DFT results

Compound & Space group & Case & Theory & Result \\
\hline
W$_{4}$S$_{7}$Se & #156 & at a pressure of 2 GPa & HSE06@PBE & calculated band gap E$_{g}$ 1.07 eV \\
Pb$_{3}$CdSe$_{4}$ & #12 & - & GFN1-xTB (tight binding) & V/N 25.6 Å^3/atom \\